Simulation summary

Within PBEsol on HSE06 geometries, a gallium dopant on a silicon site neighboring a gallium dopant on a silicon site in zinc-blende SiGe [#216] (an ordered alloy, charge -1, spin 1/2, about C2v symmetry, nucleus: Si with 4 Ge at 2.40 Å, 6.05 Å from the atom with the most spin, mean of 2 alike) (remark: the cell is far too small for this state) is found to have a net spin within the atom's Voronoi cell of 0.019 electrons.
Within rev-vdW-DF2, the band of the rock of CH3 bonded to N (the lower in wavenumber of 2 such; 3 modes per cell) at the reacting site after the step SiMe3(NMe2) → SiMe3* + NMe2* on clean InAs(110) slab (computational cell 1.6 nm² in area) (remark: not checked against measurements; the product may have lower forms) is found to have an IR intensity per cell with the field normal to the surface of 0.7 km/mol.
Within DD-r2SCAN, a nitrogen dopant on an oxygen site neighboring a missing oxygen atom in β-gallium oxide [#12] (at O sites with 3 Ga neighbors (average 1.91 Å) and 4 Ga neighbors (average 2.01 Å), spin moment 1 μB in the 0 charge state and 0 μB in the -1 charge state, with the -1 charge state in a metastable structure) (remark: one charge is never the lowest (negative U); the host also self-traps holes; from an extrapolated curve; such barriers missed their lab check, and real ones can be far lower) is found to have a classical hole trapping barrier from configuration-coordinate potential energy curves, defect charge -1 before capture of 1.99 eV.
The reaction Nb-O + H2 → Nb-H + H-O of one molecule with one Nb-O bond in amorphous Nb2O5 (at one 1.89 Å bond picked as typical, with the attacked Nb bonded to 7 O, and the leaving O to 2 Nb at an angle of 139° to the bond) was studied in rev-vdW-DF2 on r2SCAN+rVV10 geometries (remark: barely checked against measurements; a learned potential made the glass; other bonds change too; probably about 0.2 eV too low, to judge by coupled cluster on molecules; the search is unsure in glasses with a metal; reducing the cations instead may be far more favourable; the attacked bond doesn't fully break), where its ΔE‡ (relative to the separated gas molecule and glass) equals 2.00 eV and its barrier to reaction from the molecule's energetically most favourable state beside the bond equals 1.92 eV.
CH₃C(O)CHCHCHCH(a) → CH₂C(O)CHCHCHCH(a) + H(a) on the Pt(111) facet was studied in rev-vdW-DF2 (remark: not checked against measurements), where its reaction energy at infinite separation of the adsorbed species equals -0.10 eV.
A Ga atom (bonded to 4 O; 3.07 Å from the defect) at an O vacancy with one H 2.3 Å away (charge +1; as H on metal; the missing O was bonded to 1 In, 1 Ga and 2 Zn; the metals nearest to the vacant site are Ga at 2.0 Å, Zn at 2.2 Å, Zn at 2.4 Å, In at 3.0 Å and Ga at 3.1 Å) in InGaZnO₄ in the amorphous phase was studied in DFT-r2SCAN (remark: such values missed their lab check; a learned potential made the glass), where its ⁷¹Ga quadrupole coupling C_Q (eQV_zz/h) equals -14.5 MHz and its asymmetry parameter of the nuclear quadrupole interaction equals 0.38.
Within rev-vdW-DF2, NH₂ adsorbed on the (0001) surface of Ru precovered with 1.9 Me-amd per nm² (1.59 nm² cell, Me-amd: N,N'-dimethylacetamidinate) is found to have a Bader charge on the adsorbate (net) of -0.38 e, an adsorption-induced work function change of -0.02 eV and a highest unscaled harmonic adsorbate frequency ω_max of 3391 1/cm.
Within DFT-HSE06, Nb on C's site in C [Fd-3m] (charge 0, spin 1/2, about D2d symmetry, nucleus: Nb with 12 C at 1.89 to 2.59 Å, part of the defect and with the most spin) (remark: not checked against measurements) is found to have a ⁹³Nb quadrupolar coupling constant (CQ) of -57.8 MHz and a nuclear quadrupole coupling asymmetry η of 0.00.
the gas-phase ligand exchange Sn(CH3)Cl3 + Al(CH3)3 → Sn(CH3)2Cl2 + Al(CH3)2Cl was studied in ωB97X-D3(BJ), where its r(Sn–C) for the bond formed in the first product equals 2.11 Å, its MBO of the newly formed Sn–C bond in product 1 equals 1.07, its q_Hirshfeld(Sn) in product 1 equals 0.55 e, its length of the newly formed Al–Cl bond in the second product equals 2.11 Å, its BO_Mayer(Al–Cl) of the new bond in product 2 equals 1.14 and its Hirshfeld (stockholder) charge on the second product's Al atom equals 0.58 e.
Within optB88-vdW//rev-vdW-DF2, the reaction Ni(dmap)2* → Ni(dmap)* + dmap* on Al/Ni-terminated NiAl(110) precovered with 12.2 Al per nm² (1.64 nm² cell, dmap: 1-dimethylamino-2-propoxide) (remark: the same calculation in rev-vdW-DF2 missed its lab check on clean surfaces' barriers; the saddle is mainly another motion than the bond's breaking; DFT didn't follow the whole path; further bonds break past the saddle) is found to have an activation energy (Ea) relative to the adsorbed reactant state of 0.11 eV and a transition-state energy relative to the gas-phase reactant of -2.45 eV.
Within DFT-r2SCAN, interstitial Ag in alpha-quartz GeO2 [P3121] (in the lowest form on its migration path) (remark: not checked against measurements) is found to have a lowest diagonal component of the elastic dipole tensor in its principal axes, for charge state +1 and a Fermi level at the valence band edge (positive if it swells the crystal) of 1.3 eV, a P2 (principal elastic dipole components ordered P1 ≤ P2 ≤ P3, positive = expansive), q = +1, EF = E_VBM of 3.9 eV and an elastic dipole tensor, max. principal value (q = +1, EF at VBM, > 0 for expansion) of 8.3 eV.
gaseous PbMe4 (name: tetramethyllead) was studied in binary-encounter-Bethe (BEB) theory on G0W0 levels//ωB97X-D3(BJ) (remark: not checked against measurements; too low, as an outer core shell is left out), where its total cross section for ionization by electron impact at 10 eV equals 0.168 Å², its total cross section for ionization by electron impact at 12 eV equals 1.17 Å², its total cross section for ionization by electron impact at 15 eV equals 3.07 Å², its total cross section for ionization by electron impact at 20 eV equals 7.45 Å², its total cross section for ionization by electron impact at 30 eV equals 13.3 Å² and its total cross section for ionization by electron impact at 50 eV equals 17.3 Å².
an O vacancy with added NH near the interface of SiO2 on the polar faces of 4H-SiC (model 3) (in a-SiO₂ 0.8 Å from interface 1, the Si-face 4H-SiC(0001)/a-SiO₂ interface) was studied in DFT-r2SCAN (remark: one site in one model; shallow levels aren't counted), where its energetically favored charge state across the whole 4H-SiC bandgap equals 0.00 e.
Within HSE06 on r2SCAN geometries, an In atom (bonded to 6 O at 2.09 to 2.44 Å) in In-Zn-O in the amorphous phase (In:Zn at. ratio 2:1) (defect-free, melt-quenched sample 8) (remark: such values missed their lab check, which had only other elements; a learned potential made the glass) is found to have a ¹¹⁵In nuclear quadrupole coupling constant (C_Q) of 284 MHz.
the aqueous cleavage of the Sn-O bond of Sn(OH)3-OSn(OH)3 (a cluster model of SnO2) by water (helped by NH3) (3 further explicit waters, etchant at 1 mol/L, hydrolysis) was studied in LC-ωPBE-D3(BJ)/SMD//B3LYP-D4 (remark: this method missed its lab check; the change with temperature is unreliable; the metal has fewer neighbors than in many solids, so may react far more easily than its film; the metal may hold too few waters; ωB97M-V's barriers on metals are below measured ones; forms with a further bridge, which can be much lower, were left out), where its log10(k_Eyring/s⁻¹) per bond at 80 °C with 1 mol/L etchant equals 5.7.
An O atom (bonded to 1 In, 2 Ga and 1 Zn at 1.92 to 2.15 Å) in non-crystalline In–Ga–Zn oxide with [In]:[Ga]:[Zn] = 1:2:1 (defect-free, melt-quenched sample 8) was studied in DFT-r2SCAN (remark: such values missed their lab check; a learned potential made the glass; the sign means little, as η is near 1), where its ¹⁷O NMR quadrupolar coupling parameter C_Q equals -1.52 MHz and its asymmetry parameter of the nuclear quadrupole interaction equals 1.
an As vacancy with added F near the interface of Al₂O₃ on cation-terminated In₀.₅Ga₀.₅As(001) (depth 2.0 Å in In₀.₅Ga₀.₅As from interface 1, upper cation-terminated In₀.₅Ga₀.₅As(001)/Al₂O₃ interface) was studied in DFT-HSE06 (remark: one site in one model; this method missed its lab check), where its isotropic 69Ga hyperfine parameter at the most spin-polarized atom in charge state -1 equals 1624.8 MHz.
A nitrogen dopant on an oxygen site neighboring a tantalum dopant on a hafnium site in monoclinic hafnium oxide (oxygen site having 4 hafnium neighbours, mean distance 2.20 Å, excess of spin-up over spin-down worth 1 μB at charge -1 and 2 μB at charge -2) was studied in DFT-r2SCAN (remark: the pair isn't bound at some charges; one charge would lose its carrier to a band; such values missed their lab check), where its Franck–Condon relaxation energy in charge state -1 after a vertical transition from charge state -2 equals 0.67 eV, its Huang–Rhys factor in charge state -1, starting from the geometry of charge state -2 equals 12, its effective phonon energy at charge -1, -1/-2 configuration coordinate equals 42 meV and its effective phonon energy at charge -2, -1/-2 configuration coordinate equals 38 meV.
Within r2SCAN-D4//ωB97X-D3(BJ), the gas-phase dissociative ionization e⁻ + CrCp(CO)(NO) → CrCp(NO) + CO⁺ + 2 e⁻ (remark: not checked against measurements; a ground state's spin is unsure) is found to have a thermochemical threshold at 0 K of 15.55 eV.
Within TASK on r2SCAN geometries, Zn₂SnO₄ (P₄₁₂₂) with 12.5% Ce substitution for Sn (1.5×10²¹ cm⁻³) (neutral dopants arranged periodically, fixed undoped r2SCAN cell, without spin-orbit interaction) (remark: not checked against measurements) is found to have a doping-induced valence band edge shift (aligned at the host cores) of 0.001 eV, a VBM spectral weight of 97 %, a VBM weight on Ce of 0.6 %, a CBM shift upon doping, with host-core alignment of 0.191 eV, a Bloch character retained by the conduction band edge of 74 % and a percentage contribution of cerium to the conduction band minimum (CBM) of 15 %.
Within HSE06 + one-dimensional multiphonon theory, Ge on Ga's site next to a vacancy of Ga in wurtzite GaN [P63mc] (net spin 2 μB at charge 0 and 1 μB at charge -1) (remark: from an extrapolated curve; such values missed their lab check badly, and real capture can be far faster) is found to have an electron trapping cross-section at 300 K, direct multiphonon mechanism, trap charge 0 before capture of 1.1e-22 cm², an electron trapping cross-section at 150 K, direct multiphonon mechanism, trap charge 0 before capture of 3.2e-23 cm², an electron trapping cross-section at 450 K, direct multiphonon mechanism, trap charge 0 before capture of 4.9e-22 cm², an electron capture coefficient Cn at 300 K by direct multiphonon capture, initial charge state 0 of 2.7e-15 cm³/s and an apparent activation energy for thermally activated electron capture, from σn(T) near 300 K, capture at charge 0 of 0.08 eV.
Within CCSD(T)//ωB97X-D3(BJ), the gas-phase ion-pair formation e⁻ + NiCl2(NCMe) → NiCl2⁻ + MeCN⁺ + e⁻ (NCMe: acetonitrile) (remark: not checked against measurements) is found to have a thermochemical threshold at 0 K of 10.07 eV.
Within DFT-r2SCAN, H interstitial close to the Ge(001)/SiO₂ interface (7.2 Å on the Ge side of interface 2, coordinated by 2 Ge at charge +1 and by 1 Ge at charge -1) (remark: one site in one model; the same calculation in HSE06 missed its lab check) is found to have an effective correlation energy U (negative for negative-U behavior), charge state 0 of -0.07 eV.
A C atom (bonded to H and 2 C, and to Ta of the surface; C-C 1.38 to 1.46 Å, C-surface Ta 2.74 Å; one of 2 alike) of intact adsorbed CoCp2 on distorted cubic TaN(100) without adsorbates (adsorbate coverage of 0.65 per nm²) was studied in r2SCAN ΔSCF on r2SCAN+rVV10 geometries (remark: its lab check passed, but had no case like this; the thin slab distorts; the surface is metastable, as it has a lower form; partly dissociated, with a bond stretched by over 18%; the slab is probably too thin, so it may be 0.4 eV off), where its C 1s BE (vs. EF, one-point calibration to experiment) equals 284.51 eV.
A niobium dopant on a zirconium site neighboring a missing oxygen atom in monoclinic zirconia [#14] (charge +1, on the O site with 3 Zr at 2.05 to 2.16 Å, atom: Nb with 6 O at 1.90 to 2.31 Å, part of the defect) was studied in DFT-r2SCAN (remark: the vacancy's electrons may be shared out unevenly), where its ground-state q_Bader(Nb) equals 2.18 e.
Within rev-vdW-DF2, decomposition of AlH₃(N(CH₃)₃)* to AlH₃* + N(CH₃)₃* on Mo(110) with a preadsorbed Br layer of 5.3 nm⁻² (slab area 1.12 × 10⁻¹⁴ cm² per cell) (remark: this method missed its lab check on clean surfaces' barriers; the layer rearranges into a higher form than its reference, and a lower one may exist; only an estimate, as no saddle converged) is found to have a transition-state energy relative to the gas-phase reactant of -1.11 eV.
Within RPBE//rev-vdW-DF2, RhF₆(ads) → RhF₅(ads) + F(ads) on Rh(111) at a F precoverage of 9.9 nm⁻² (slab area 1.01 × 10⁻¹⁴ cm² per cell) is found to have an activation energy (Ea) relative to the adsorbed reactant state of 1.47 eV.
Within DFT-r2SCAN, interstitial Al in zinc-blende ZnS [F-43m] (remark: the guest may have taken a host atom's site; this charge state isn't settled) is found to have a Bader charge of the Al atom in charge state +3 of 2.37 e and a Bader charge of the Al atom in charge state +1 of 2.28 e.
Within DFT-r2SCAN, an O atom (bonded to 1 In and 3 Zn; 3.06 Å from the defect) at an O vacancy (charge 0; the missing O was bonded to 1 In and 3 Zn; nearest metals Zn at 1.7 Å, Zn at 1.9 Å, Zn at 2.0 Å, In at 2.6 Å and Zn at 3.1 Å) in In-Zn-O in the amorphous phase (In:Zn at. ratio 1:5) (remark: not checked against measurements; a learned potential made the glass; it may ionize in a larger cell; with the core hole its sign may differ) is found to have an O 1s XPS binding energy shift (initial-state approximation) referenced to the mean of all O sites in the defect-free film of 0.10 eV and a defect-induced initial-state shift in the O 1s binding energy of the same atom of -0.42 eV.
aqueous-phase Si–O bond scission in the SiO₂ model cluster SiF₃-OSiH₃ by H2O with the assistance of H₂PO₄⁻ (extra explicit waters: 3, etchant: 1 M, mechanism: associative) was studied in B3LYP-D4/C-PCM (remark: this method missed its lab check; another of the molecules may react from a side branch more easily), where its ΔG at 25 °C from the lower to the upper of the two points defining the ωB97M-V barrier equals 46.7 kJ mol⁻¹.
Within RPBE//rev-vdW-DF2, fluorine adatom on boron-precovered iridium (111) (23.3 × 10¹⁴ B atoms/cm²) (slab area 1.03 × 10⁻¹⁴ cm² per cell) (remark: the same calculation in rev-vdW-DF2 missed its lab check on clean surfaces; the search may have missed a lower arrangement of the layer) is found to have an adsorbate binding energy (negative = attractive) of -5.10 eV and a coverage-induced change in adsorption energy from the clean surface (positive if weaker) of -1.92 eV.
a single Mn adatom at an A step (with a square microfacet) of Zn(0001) was studied in DFT-PBEsol (remark: the same calculation in r2SCAN+rVV10 missed its lab check on metal adatoms; the adatom is metastable, as it's lower once it enters or rearranges the surface), where its E_ads(step foot) relative to the gas-phase atom (negative = exothermic) equals -2.980 eV.